## Hf4SiC2P (P-6m2)
r²SCAN results
mean Bader charge (Hf): 1.81 e
mean Bader charge (Si): -1.25 e
mean Bader charge (C): -2.19 e
mean Bader charge (P): -1.60 e

## SeO2 (P212121)
r²SCAN+rVV10 results
energy above hull: 20 meV/atom
cohesive energy: 3.53 eV/atom
density: 4.29 g/cm³
measured: SeO2 (selenolite, tetragonal, P42/mbc): density 4.161 g/cm³ (299 K, X-ray diffraction)

## KAgS2O8 (P-1)
r²SCAN results
volume: 14 Å³/atom

## C18H10F4N2O5Zn (P-1)
r²SCAN+rVV10 results
electrons per atom (filled shells, N 2p): 3.7
band centre from the valence band top (filled shells, N 2p): -4.46 eV
electrons per atom (filled shells, H 1s): 0.6
band centre from the valence band top (filled shells, H 1s): -6.02 eV
electrons per atom (filled shells, Zn 3d): 10
band centre from the valence band top (filled shells, Zn 3d): -4.22 eV

## BiFe2Nb2Sb (Pm), 121Sb Mössbauer spectroscopy
r²SCAN results
mean isomer shift against InSb: 3.21 mm/s

## Na4Y3ScTe8 (R-3m)
r²SCAN+rVV10 results
nearest neighbours (Sc–Te): 2.98 Å
nearest neighbours (Y–Te): 3.07 Å
nearest neighbours (Na–Te): 3.18 Å

## Ta2Ag2O7 (Fd-3m)
r²SCAN results
plasma frequency: 1.44 eV
rms Fermi velocity: 1.72 ×10⁵ m/s
resistivity times mean free path: 48.7 ×10⁻¹⁶ Ω m²
spin polarisation of current: -94 %

## Cs2SnO12H6 (P-3)
r²SCAN+rVV10 results
gap slope with pressure: 19.8 meV/GPa
calculated gap slope with log volume: -0.56 eV
calculated least direct gap slope with log volume: -0.69 eV
hydrostatic bulk modulus: 28.4 GPa

## PaNiBaS3 (Cmcm)
r²SCAN shifted to the HSE06 gap results
refractive index at long wavelengths: 3.77
electronic permittivity: 14.2
refractive index at 589 nm: 3.32
birefringence at long wavelengths: 0.745
birefringence at 589 nm: 1.537
onset of direct absorption at 1 per μm: 0.60 eV

## K2Zn(SO4)2·6H2O Tutton salt
r²SCAN results
formation energy: -1.4 eV/atom

## CoLaS3 (Pnma)
r²SCAN results
volume: 19 Å³/atom

## BiSn4In (C2/m)
r²SCAN results
remark: metallic, and in good metals electrons carry most of the heat
bulk over shear modulus: 4.97
longitudinal sound speed: 2.34 km/s
transverse sound speed: 0.93 km/s
mean sound speed: 1.06 km/s
Debye temperature: 103 K
minimum lattice thermal conductivity: 0.25 W/(m K)